| crystal | system | functional | remark | Zn 1s binding energy shift in the initial-state approximation, relative to the Zn mean in the pristine film [eV] | initial-state Zn 1s core-level shift (CLS) from the same atom's binding energy in the pristine structure [eV] |
|---|---|---|---|---|---|
| amorphous Ga-Zn oxide (Ga:Zn = 1:1) | Zn atom (with a share of the trapped electrons; neighbours O at 1.89 and 2.01 Å; nearest metal Ga at 2.32 Å; 2.31 Å from the defect) at interstitial H (charge -1; as a hydroxyl; nearest metals Zn at 2.3 Å, Zn at 2.4 Å, Ga at 2.6 Å, Zn at 2.9 Å and Ga at 2.9 Å) | r2SCAN | not checked against measurements; a learned potential made the glass; metals trap two of the electrons; includes a lasting rearrangement of the glass; without the cell's charged background, about 0.2 eV higher per unit of positive charge; with the core hole its sign may differ | 1.20 | 0.96 |